Simulation summary

| Crystal | Symmetry | Case | Method | Remark | Result |
|---|---|---|---|---|---|
| HgZn5S4Se2 | Cm | +1.5% biaxial strain in the (001) plane | HSE06@PBE | - | theoretical band gap 1.82 eV |
| rhombohedral CsGeBr3 | R3m | - | PBE | - | volume 38.8 Å³/atom |
| MoWS2Se2 | P-6m2, #187 | (0001) in-plane biaxial strain of +1% | r2SCAN+D3(BJ) | without LO-TO splitting | top optical phonon 457 cm-1 |
| SnSiC2 | P3m1, #156 | P3m1 ordering, 12% unlike pairs | SevenNet-l3i5 (machine-learned potential) | - | volume 13.3 Å³/atom |
| Ti3ZrSe8 | P-4m2, #115 | (100) in-plane biaxial strain of -2% | GFN1-xTB (tight binding) | - | theoretical band gap 0.00 eV |
| Zr3Si3N8 | C2 | at 8 GPa | r2SCAN | - | lattice constant a 9.157 Å; lattice constant b 7.302 Å; lattice constant c 6.623 Å; density 4.890 g/cm³; mean distance to the nearest neighbour 1.785 Å; shortest distance from N to its first shell of neighbours 1.690 Å |
| Mg2SiSe6S | - | nanosheet, in-plane strain: +1.5%, biaxial | HSE06 | doubtful: the cells may differ in a second way, such as a distortion that only some of them made, so their differences needn't come from the stated change | ionization energy 6.69 eV |
| AlNaTe2 | Amm2, #38 | cell parameters taken from AgAlTe2 | AM05 | - | theoretical band gap 0.00 eV |
| BiGaPt2 | Pmmn, #59 | (001) in-plane biaxial strain of -3% | PET-OMat-S (machine-learned potential) | - | energy relative to the unstrained cell 15.59 meV/atom; mean in-plane stress, positive in tension -4.107 GPa |
| Ga2NP | P3m1, #156 | (0001) in-plane biaxial strain of -1.5% | PBEsol | - | energy relative to the unstrained cell 4.970 meV/atom; mean in-plane stress, positive in tension -3.486 GPa |
| Zr3Hf2O10 | I4/mmm, #139 | - | r2SCAN | - | theoretical smallest direct gap 4.003 eV |
| NbMoSe4 | P-6m2, #187 | - | LDA | - | density of states within about 0.2 eV of the Fermi level 0.461 states/eV per atom |
| GaPO4 | I-4 | - | GLLB-SC | - | mean electron mass 0.62 m_e |
| fluorite-type Ga2Pt | Fm-3m, #225 | - | r2SCAN | - | density of states within about 0.2 eV of the Fermi level 0.355 states/eV per atom; mean Fermi velocity 11.34 10⁵ m/s; shear modulus (Hill average) 22.80 GPa; Young's modulus (Hill average) 64.71 GPa; elastic constant C11 154.0 GPa; elastic constant C12 123.5 GPa |
| NbTaO5 | Pmm2, #25 | +0.5% [001] uniaxial strain | PBE | - | mean electron mass 0.62 m_e |
| MoWSe4 | P-6m2, #187 | (0001) in-plane biaxial strain of +1% | GLLB-SC | - | hole mass (harmonic mean over directions) 0.887 m_e |
| Pd | Im-3m, #229 | - | AM05 | doubtful: the cell is unstable against strain in DFT | elastic constant C11 179.4 GPa; elastic constant C12 211.6 GPa; elastic constant C44 125.7 GPa |
| PtIrW2 | Pmm2, #25 | (100) in-plane biaxial strain of -0.75% | LDA | - | density of states within about 0.2 eV of the Fermi level 0.491 states/eV per atom; mean Fermi velocity 5.217 10⁵ m/s |
| Al6CuPt2 | P-3m1, #164 | 2 GPa | r2SCAN | - | change in volume -1.515 % |
| In8P2As3Sb3 | P3m1, #156 | - | MACE-MPA-0 (machine-learned potential) | - | bulk modulus 48 GPa |
| CrTi2Hf2N5 | Imm2, #44 | - | PBEsol | - | density of states within about 0.2 eV of the Fermi level 0.404 states/eV per atom; spin polarisation near the Fermi level 0.93 % |
| NdPd2As2 | I4/mmm | - | PBE | - | volume 19.6 Å³/atom |
| Ga2Nb | I4/mmm, #139 | 9 GPa | WC | - | density of states within about 0.2 eV of the Fermi level 0.790 states/eV per atom; mean Fermi velocity 4.109 10⁵ m/s |
| In3AlN4 | Pmm2 | - | PBE0@PBE | - | theoretical smallest direct gap 1.867 eV |
| PtVSi | F-43m, #216 | - | r2SCAN | doubtful: it includes the strain energy of another functional's geometry | energy of formation -0.56 eV/atom |
| SrZrO2I2 | P4mm | - | r2SCAN | - | mean electron mass 0.76 m_e |
| TiZr5N6 | Pmmm, #47 | (001) in-plane biaxial strain of -2% | r2SCAN | - | longest distance from Zr to its first shell of neighbours 2.305 Å; strain normal to the (001) plane 1.337 % |
| ZnMgO2 | P3m1, #156 | (0001) in-plane biaxial strain of -3% | PBEsol | without LO-TO splitting | top optical phonon 562 cm-1 |
| GaSe | - | nanosheet | r2SCAN+D3(BJ)-ATM | - | ionization energy 6.05 eV |
| MoWO6 | Cmm2, #35 | - | r2SCAN | - | volume 14.1 Å³/atom |
| CoTiCa2O6 | P4/mmm, #123 | - | PBEsol | - | density of states within about 0.2 eV of the Fermi level 0.397 states/eV per atom; spin polarisation near the Fermi level -88.39 % |
| ZrCu | Pm-3m | - | EAM (force field) | - | volume 16.2 Å³/atom |